Computed values

NaBiS₂(112̄0) surface (space group R3̄m, no. 166), 8.0 Å thin film by LAK (remark: doubtful: it includes the strain energy of another functional's geometry) -> surface energy 0.4 J/m2
TiCrN₂(110) surface (space group P4/mmm, no. 123), 6.2 Å thin film by GGA-PBE (remark: doubtful: it includes the strain energy of another functional's geometry) -> surface energy 1.1 J/m2
CoPd (space group R-3m), (11-20) surface, 8.0 Å film by GGA-PBE -> surface energy 1.7 J/m2
LiTaO₃(010) surface (space group Cmcm, no. 63), 7.5 Å thin film by MACE-MPA-0 (machine-learned potential) -> surface energy 2.7 J/m2
Cs₂NiF₆(110) surface (space group Fm3̄m, no. 225), 9.4 Å thin film by GGA-PBE (remark: doubtful: it includes the strain energy of another functional's geometry) -> surface energy 0.2 J/m2
TiNbRu₂(110) surface (space group Fm3̄m, no. 225), 6.6 Å thin film by PET-OMat-S (machine-learned potential) -> surface energy 2.1 J/m2
ordered W₀.₅Mo₀.₅Si₂(100) surface (space group C2/m, no. 12), 7.8 Å thin film by AM05 (remark: doubtful: it includes the strain energy of another functional's geometry) -> surface energy 2.8 J/m2
C14 Laves phase ZrRe₂(101̄0) surface, 13.7 Å thin film by r²SCAN (remark: doubtful: it includes the strain energy of another functional's geometry) -> surface energy 2.8 J/m2
Fe₂TeO₆(001) surface (space group P4₂/mnm, no. 136), 17.9 Å thin film by GGA-PBE (remark: not the ground state) -> surface energy 0.9 J/m2
TaW₂Mo₂(100) surface (space group C2/m, no. 12), 12.9 Å thin film by DFT-LDA (remark: doubtful: it includes the strain energy of another functional's geometry) -> surface energy 4.0 J/m2
GaAlO3 (space group Cc), (010) surface, 11.2 Å film by r2SCAN+rVV10 (remark: doubtful: it includes the strain energy of another functional's geometry) -> surface energy 1.3 J/m2
MgCdZnTe₃(101̄0) surface (space group P6₃mc, no. 186), 11.6 Å thin film by GGA-PBEsol -> surface energy 0.3 J/m2